crystal  space group  case  method  result
TaNbW2O8  Cmm2  -  PBEsol  density of states within about 0.4 eV of the Fermi energy 0.378 states/eV per atom; enthalpy of mixing ΔH_mix from the P-421m end members NbWO4 and TaWO4 -1.783 meV per atom
3R-molybdenum(IV) sulfide  -  2D sheet, 4 ML  MACE-MPA-0+D3(BJ) (machine-learned potential)  cleaving energy 0.63 J/m^2